Calculated properties

[HSE06] high-temperature Ru2Ge3, +1.5% (001) biaxial strain: calculated smallest direct gap = 0.650 eV, strain energy = 7.539 meV/atom, direction-averaged in-plane stress σ_ip (positive for tension) = 5.264 GPa; vs experimental value: unstrained Ru2Ge3 (tetragonal (high-temperature), P-4c2): band gap 0.34 eV (high-temperature phase, from resistivity, resistivity vs temperature)
[LDA] SnPb2MgSe4 (#12): calculated smallest direct gap = 0.470 eV
[LDA] SrGeP2 (#122): calculated smallest direct gap = 1.279 eV
[PBEsol] ordered Cd0.375Zn0.625S0.625Se0.375 (#156): calculated smallest direct gap = 1.018 eV
[HSE06] ordered Ga0.6Al0.4P0.4Sb0.6 (#160): calculated smallest direct gap = 0.779 eV
[PBEsol+D3(BJ)] AgAlO2 (Pna21), -3.6% biaxial strain in the (001) plane, other dimensions held: calculated smallest direct gap = 1.003 eV
[r2SCAN] TaLuO4 (#36): calculated smallest direct gap = 4.288 eV
[HSE06] Al2Zn2CaSe6 (#1): calculated smallest direct gap = 2.854 eV
[r²SCANh] GeSn3O8 (Pmmm): calculated smallest direct gap = 2.450 eV
[PBEsol+D3] K2Ca2PAs (P4mm): calculated smallest direct gap = 1.475 eV
[RS-DDH] Cu2CaSiS4 (#121), under uniaxial strain of -0.8% in the [100] direction: calculated smallest direct gap = 3.366 eV
[r2SCAN] ordered Cd0.5Zn0.5S (#31), using the HgZnS2 cell parameters: calculated smallest direct gap = 1.886 eV
[HLE16] B2CSe (#122): calculated smallest direct gap = 1.498 eV
[QSGW] K2LiAlH6 (Fm-3m), at 3 GPa: calculated smallest direct gap = 6.533 eV
[r2SCAN] In2ScLaO6 (#148), +1.6% [11-20] uniaxial strain, lateral dimensions fixed: calculated smallest direct gap = 3.409 eV
[TASK] ordered In0.2Al0.8P (#44), [100]–[001] shear strain: +2.25%: calculated smallest direct gap = 2.302 eV
[PBEsol] ordered CaCd0.5Zn0.5O2 (#121): calculated smallest direct gap = 1.725 eV
[HISS+SOC] NbTlO4 (#13): calculated smallest direct gap = 4.414 eV
[HSE06] BaVSbO6 (P312): calculated smallest direct gap = 3.128 eV
[M06-SX] Pb2ZnO2Br2 (C2/m): calculated smallest direct gap = 3.684 eV
[LDA] Zr3S3SeTe2 (#8) (remark: doubtful: the gap is so narrow that the bands may be crossed or inverted): calculated smallest direct gap = 0.387 eV
[HSE06] CsNaTeBr4Cl2 (C2): calculated smallest direct gap = 3.539 eV
[evGW0@r²SCAN] AlB2N3 (#156), -1% (11-20) biaxial strain: calculated smallest direct gap = 6.266 eV
[LDA] PbGeS2 (#166) (remark: doubtful: the gap is so narrow that the bands may be crossed or inverted): calculated smallest direct gap = 0.030 eV